Simulation summary

With DFT (r2SCAN), we obtain for GaIrNb (P-6m2, no. 187) a Nb 4d orbital occupancy per atom of 4.2, a mean energy of the filled niobium 4d states measured from the Fermi level of -2.61 eV, an Ir 5d orbital occupancy per atom of 7.9, a mean energy of the filled iridium 5d states measured from the Fermi level of -3.22 eV, a Ga 4s orbital occupancy per atom of 1.1 and a mean energy of the filled gallium 4s states measured from the Fermi level of -7.26 eV.

With r²SCAN+rVV10, we obtain for AuBi2Se2 (P21/m, no. 11) a Bi 6s orbital occupancy per atom of 1.9, a mean energy of the filled bismuth 6s states measured from the Fermi level of -10.89 eV, a Bi 6p orbital occupancy per atom of 2.6, an Au 5d orbital occupancy per atom of 9.7, a mean energy of the filled gold 5d states measured from the Fermi level of -4.44 eV and a Se 4p orbital occupancy per atom of 4.6.

Calculations on AlGaZr4C2 (P-6m2, no. 187) with DFT (r2SCAN) yield an Al 3p orbital occupancy per atom of 2.2, a mean energy of the filled aluminum 3p states measured from the Fermi level of -1.85 eV, a C 2p orbital occupancy per atom of 3.3 and a mean energy of the filled carbon 2p states measured from the Fermi level of -3.04 eV.

Calculations on AuZr3P (Cmcm, no. 63) with DFT (r2SCAN) yield a Zr 4d orbital occupancy per atom of 3.1, a mean energy of the filled zirconium 4d states measured from the Fermi level of -2.24 eV, an Au 5d orbital occupancy per atom of 9.4, a mean energy of the filled gold 5d states measured from the Fermi level of -5.38 eV, a P 3p orbital occupancy per atom of 3.7 and a mean energy of the filled phosphorus 3p states measured from the Fermi level of -4.07 eV.

Calculations on C8H4O8Pb2 (P-1, no. 2) with r²SCAN+rVV10 yield a C 2p orbital occupancy per atom of 2.2, a band center ε_2p − E_VBM of occupied C states of -5.29 eV, an O 2p orbital occupancy per atom of 4.7 and a band center ε_2p − E_VBM of occupied O states of -3.29 eV.

Calculations on VIn3F6 (Pnnm, no. 58) with r²SCAN+U yield an In 5s orbital occupancy per atom of 1.6, a band center ε_5s − E_VBM of occupied In states of -2.63 eV, an In 5p orbital occupancy per atom of 0.7, a band center ε_5p − E_VBM of occupied In states of -3.63 eV, a V 3d orbital occupancy per atom of 2.9 and a band center ε_3d − E_VBM of occupied V states of -2.81 eV.

Calculations on ZrFeNiSi2 (I-4m2) with DFT (r2SCAN) yield a Si 3p orbital occupancy per atom of 3.1 and a mean energy of the filled silicon 3p states measured from the Fermi level of -4.08 eV.

Calculations on C7H8N2O3S (P-1, no. 2) with r²SCAN+rVV10 yield a N 2p orbital occupancy per atom of 3.9, a band center ε_2p − E_VBM of occupied N states of -4.83 eV, a S 3p orbital occupancy per atom of 3.8 and a band center ε_3p − E_VBM of occupied S states of -3.11 eV.